## zincblende gallium nitride (space group F-43m, No. 216), at 6 GPa
mBJ results
calculated smallest direct gap: 3.041 eV
experimental value: GaN (zincblende, F-43m) at ambient pressure: band gap = 3.3 eV (0 K, direct)

## CoPt8 (space group I4/mmm)
HSEsol results
volume: 15 Å³ per atom

## NaLiAgSb (space group F-43m, No. 216)
PET-MAD-S 1.6 (machine-learned potential) results
remark: without LO-TO splitting
highest zone-center phonon frequency: 256 cm⁻¹

## Hf2C (space group R-3m, No. 166)
LDA results
density of states within about 0.2 eV of the Fermi level: 0.508 states/eV per atom
mean Fermi velocity: 4.082 10⁵ m/s